Computed values

Compound, Case, Functional, Result
wurtzite Al0.75Sc0.25N co-doped with Be on 4.17% of cation sites and O on 4.17% of anion sites, "zero pressure, one Al34Sc12Be2N46O2 SQS", r2SCAN+rVV10, mean Born effective charge of N (perpendicular to c) -2.68 e; mean Born effective charge of N (along c) -2.85 e; mean Born effective charge of O (perpendicular to c) -2.23 e; mean Born effective charge of O (along c) -2.48 e
Mg-V co-doped wurtzite AlN with 33.3% Mg and 16.7% V on the cation sites, "zero pressure, one Al24Mg16V8N48 SQS", r2SCAN+rVV10, mean Born effective charge of N (perpendicular to c) -2.55 e; mean Born effective charge of N (along c) -2.73 e